First-principles data

Formula, Symmetry, Functional, Remark, Formation enthalpy [eV/atom], experiment
CuNiTe, "F-43m, no. 216", DFT-HSE06, doubtful: it includes the strain energy of another functional's geometry, -0.18, -
BeNaKGeCl6, "R3, no. 146", MACE-MPA-0 (machine-learned potential), -, -1.55, -
ordered Mn2Ga0.5Al0.5, "Cmmm, no. 65", DFT-r2SCAN, "doubtful: a missing or small moment may come from starting with too little spin, or none", 0.10, -
BaAu2SnSe2S2, C2, PET-OMat-S (machine-learned potential), -, -0.74, -
MgBe7C4, P-43m, DFT-HSE06, -, -0.07, -
Cd3PbSSe3, "Pmm2, no. 25", DFT-PBEsol, -, -0.47, -
CsRb3Te2Cl8Br4, P-4m2, TM, doubtful: it includes the strain energy of another functional's geometry, -1.38, -
calcium orthovanadate (Ca3V2O8), "C2/m, no. 12", SCAN, doubtful: it includes the strain energy of another functional's geometry, -3.12, Ca3V2O8 (R3c): formation enthalpy -3782.5 kJ/mol (298 K)
MnFrBr3, "P63/mmc, no. 194", DFT-HSE06, not the ground state, -1.64, -
U2SbN2, P-3m1, DFT-r2SCAN, -, -1.39, -
Al4Sc3YO12, "Pm, no. 6", rMS-RPBEl, doubtful: it includes the strain energy of another functional's geometry, -3.14, -
AuAgRh2Ba4N2, "I4/mmm, no. 139", DFT-PBEsol, -, -0.55, -